formula & space group & case & functional & remark & result \\
\hline
aluminium antimonide (AlSb) & - & Bi replacing Al & r²SCAN+rVV10 with HSE06 band edges & - & ZPL (e⁻ capture at q = +1) 1.03 eV \\
wurtzite BeO & P63mc & Fe on Be's site & r²SCAN with HSE06 band edges & this method missed its lab check on levels & ZPL (e⁻ capture at q = +1) 5.77 eV; d_FC (electron capture, initial charge state +1) 1.03 eV; average phonon energy for electron capture in charge state +1 111 meV; lower limit of the Huang-Rhys parameter for electron capture at q = +1 9.3; classical energy barrier to non-radiative electron capture by the defect in charge state +1 5.44 eV; emission FWHM at room temperature for electron capture in charge state +1 0.81 eV \\
zircon-type ZrSiO4 & - & Ca_Si & r²SCAN with HSE06 band edges + a polaron self-interaction correction & - & ZPL (e⁻ capture at q = -1) 4.11 eV; d_FC (electron capture, initial charge state -1) 1.62 eV; average phonon energy for electron capture in charge state -1 77 meV; lower limit of the Huang-Rhys parameter for electron capture at q = -1 21.0; classical energy barrier to non-radiative electron capture by the defect in charge state -1 0.95 eV; emission FWHM at room temperature for electron capture in charge state -1 0.88 eV \\
cuprite Cu2O & - & Nb_Cu & DFT-HSE06 & - & ZPL (e⁻ capture at q = +1) 1.13 eV; d_FC (electron capture, initial charge state +1) 0.73 eV \\
ordered Ga0.125Al0.875N & Cm, No. 8 & Ce_Al, chemically ordered alloy, 4b site, 4 N neighbors, mean bond length 1.89 Å & r²SCAN with HSE06 band edges & not checked against measurements & E_ZPL (hole capture, initial charge 0) 2.96 eV; Franck-Condon shift d_FC for capture of a hole by a center of charge 0 0.54 eV; ⟨ħω⟩ (h⁺ capture, initial q = 0) 83 meV; Huang–Rhys factor (lower bound) for hole capture in the 0 charge state 6.5; classical nonradiative hole-trapping barrier (defect charge 0 before capture) 2.70 eV; PL FWHM (300 K, hole capture, initial charge 0) 0.52 eV \\
CdTe & - & Ta_Cd & r²SCAN+rVV10 with HSE06 band edges & - & ZPL (e⁻ capture at q = +2) 1.11 eV; d_FC (electron capture, initial charge state +2) 0.23 eV; average phonon energy for electron capture in charge state +2 17 meV; lower limit of the Huang-Rhys parameter for electron capture at q = +2 13.8; classical energy barrier to non-radiative electron capture by the defect in charge state +2 0.86 eV; emission FWHM at room temperature for electron capture in charge state +2 0.26 eV \\
ordered Mg0.5Zn0.5O & Pmc2_1, No. 26 & Ir_Mg, ordered alloy & DFT-HSE06 & - & ZPL (e⁻ capture at q = +2) 2.16 eV; d_FC (electron capture, initial charge state +2) 1.19 eV; average phonon energy for electron capture in charge state +2 79 meV; lower limit of the Huang-Rhys parameter for electron capture at q = +2 15.1; classical energy barrier to non-radiative electron capture by the defect in charge state +2 0.20 eV; emission peak energy for radiative electron capture in charge state +2 0.97 eV \\
ordered Ga0.875Al0.125As & F-43m, No. 216 & O_As, ordered alloy, 16e site, 1 Al + 3 Ga neighbours at a mean 2.45 Å & r²SCAN with HSE06 band edges & this method missed its lab check on levels & E_ZPL (hole capture, initial charge -1) 0.86 eV \\
ordered Mg0.75Cd0.25Te & P-43m, No. 215 & Pt_Mg, ordered alloy & r²SCAN+rVV10 with HSE06 band edges & - & E_ZPL (hole capture, initial charge -1) 1.67 eV; Franck-Condon shift d_FC for capture of a hole by a center of charge -1 0.28 eV; ⟨ħω⟩ (h⁺ capture, initial q = -1) 17 meV; Huang–Rhys factor (lower bound) for hole capture in the -1 charge state 16.4; classical nonradiative hole-trapping barrier (defect charge -1 before capture) 1.72 eV; PL FWHM (300 K, hole capture, initial charge -1) 0.29 eV \\
clausthalite (PbSe) & - & W_i & r²SCAN+rVV10 with HSE06 band edges & a lower state may be missing; this method missed its lab check on levels & E_ZPL (hole capture, initial charge +3) 0.55 eV; Franck-Condon shift d_FC for capture of a hole by a center of charge +3 0.26 eV; ⟨ħω⟩ (h⁺ capture, initial q = +3) 16 meV; Huang–Rhys factor (lower bound) for hole capture in the +3 charge state 16.3; classical nonradiative hole-trapping barrier (defect charge +3 before capture) 0.08 eV; PL FWHM (300 K, hole capture, initial charge +3) 0.28 eV \\
Ge4Se3S & P-1 & Ru on Ge's site, an ordered alloy, on the 2i site with 1 S + 2 Se neighbours at a mean 2.53 Å & DD-RSH-CAM & a charge may not be stable & E_ZPL (hole capture, initial charge -1) 1.11 eV; Franck-Condon shift d_FC for capture of a hole by a center of charge -1 0.38 eV; ⟨ħω⟩ (h⁺ capture, initial q = -1) 17 meV; Huang–Rhys factor (lower bound) for hole capture in the -1 charge state 22.8; classical nonradiative hole-trapping barrier (defect charge -1 before capture) 0.34 eV; luminescence band maximum for radiative capture of a hole by the defect with charge -1 0.72 eV \\
ordered In0.75Al0.25As & P-43m, No. 215 & Au_In, ordered alloy & r²SCAN+rVV10 with HSE06 band edges & - & E_ZPL (hole capture, initial charge -1) 0.61 eV; Franck-Condon shift d_FC for capture of a hole by a center of charge -1 0.08 eV; PL FWHM (300 K, hole capture, initial charge -1) 0.16 eV \\